## dissociative ionization of gaseous GaHCl$_2$ into GaCl$_2$ + H⁺ + 2 e⁻ by electron impact
B2GP-PLYP-D3(BJ)//ωB97X-D3(BJ) results
remark: not checked against measurements
thermochemical threshold energy at 0 K: 16.78 eV

## elementary step cyclo[CH$_2$CH$_2$CHCHCH]* → CpH* + H* over Ni(111)
optB88-vdW//rev-vdW-DF2 results
remark: not checked against measurements
reaction energy (each species adsorbed separately): -0.23 eV

## InGaZnO4 (P2/m), Li on Zn's site, with its cations ordered, in its lowest form at each charge
DD-r2SCAN results
remark: not checked against measurements
transition level above valence band (0/-1): 1.24 eV
pressure coefficient of the transition level's height above the valence band (0/-1): -19 meV/GPa
pressure coefficient of the transition level's depth below the conduction band (0/-1): 42 meV/GPa

## α-quartz silicon dioxide (P3$_2$21, no. 154), O–O complex (O$_\text{i}$–O$_\text{i}$), charge -1, spin 1/2, about C1 symmetry, nucleus: Si with 4 O at 1.61 to 1.62 Å, 2.92 Å from the atom with the most spin
HSE06 results
remark: the isotropic part lacks core polarization
isotropic ²⁹Si hyperfine coupling a: 1.19 MHz
axial ²⁹Si hyperfine coupling b (A∥ = a + 2b): -0.58 MHz

## gaseous PbO, name: lead monoxide
binary-encounter-Bethe (BEB) theory on Hartree-Fock orbitals with an ωB97M-V threshold results
remark: not checked against measurements; its ionization threshold is unsure; too low, as an outer core shell is left out
electron-impact ionization rate coefficient (Maxwellian electrons, kT = 2 eV): 3e-16 m³/s
electron-impact ionization rate coefficient (Maxwellian electrons, kT = 3 eV): 2.1e-15 m³/s
electron-impact ionization rate coefficient (Maxwellian electrons, kT = 5 eV): 1.1e-14 m³/s
electron-impact ionization rate coefficient (Maxwellian electrons, kT = 10 eV): 5e-14 m³/s

## amorphous mixed oxide of indium, gallium and zinc in the atomic proportions 2:2:1, H atom (of a hydroxyl; nearest O at 1.010 and 1.56 Å; its O has Zn at 1.99 Å (which has 4 O), In at 2.17 Å (5 O), In at 2.59 Å (6 O)) at interstitial H (charge +1; as a hydroxyl; nearest metals Zn at 2.4 Å, In at 2.6 Å, In at 2.7 Å, Zn at 2.8 Å and Ga at 2.9 Å)
LAK on r2SCAN geometries results
remark: such values missed their lab check, which had only other elements; a learned potential made the glass
quadrupole coupling C_Q of ²H: 0.168 MHz
field-gradient asymmetry η: 0.04

## gas-phase reaction AlCl2(NMe2) → AlCl2 + NMe2
a collision-limit estimate on PBE0-D3(BJ) results
remark: not checked against measurements
log10 of an upper bound on the high-pressure rate constant in s⁻¹ (200 °C): -20.8
log10 of an upper bound on the high-pressure rate constant in s⁻¹ (300 °C): -13.8
log10 of an upper bound on the high-pressure rate constant in s⁻¹ (400 °C): -8.9

## the gas-phase dissociative electron attachment e⁻ + InH2(tBu) → InH2⁻ + tBu
CCSD(T)//ωB97X-D3(BJ) results
remark: not checked against measurements
thermochemical threshold energy at 0 K: 0.89 eV